An O atom (bonded to 2 Ga and 1 Zn at 1.85 to 1.99 Å) in low-density amorphous structure of InGaZnO₄ at 5.24 grams per cubic centimetre (no defects, quench #8) was studied in r²SCAN with semicore states (remark: such values missed their lab check; a learned potential made the glass), where its quadrupole coupling C_Q of ¹⁷O equals 3.97 MHz.